Computed values

BaBOF3 (P21/c), holes by HSE06 + spin-orbit coupling (remark: The holes are so heavy that they may hop rather than move in bands, which the calculation assumes) → S (600 K, doping 1e+18 cm⁻³) 794 μV/K, S (600 K, doping 1e+19 cm⁻³) 596 μV/K, S (600 K, doping 1e+20 cm⁻³) 398 μV/K, S (600 K, doping 1e+21 cm⁻³) 203 μV/K
AgCuIn$_{2}$S$_{4}$ (#82), p-type carriers by r²SCAN + spin-orbit coupling (remark: The undoped crystal's own electrons and holes change the coefficient by 10 μV/K or more up to 10¹⁹ per cm³ at 600 K and up to 10¹⁹ at 900 K, and the second set's often at heavier doping and lower temperature too. Those values, of which some even have their sign reversed, hang on the gap, and on giving electrons and holes the same relaxation time. r2SCAN usually makes a gap too narrow. HSE06 gives these bands a gap of 1.26 eV) → peak relaxation-time-normalized power factor at room temperature 15 ×10¹⁰ W/(m K² s), peak relaxation-time-normalized power factor at 600 K 38 ×10¹⁰ W/(m K² s), peak relaxation-time-normalized power factor at 900 K 52 ×10¹⁰ W/(m K² s)